Calculated properties

PBEsol+D3(BJ) gives CuMgSTe (space group P4/mmm) a density of electronic states g(E) within roughly 0.2 eV on either side of the Fermi level of 0.394 states/eV per atom and an average band velocity magnitude at EF of 5.676 10⁵ m/s.

HISS gives SnInNi3S2 (space group R-3m) (+0.75% (0001) biaxial strain) a calculated band gap of 0.00 eV.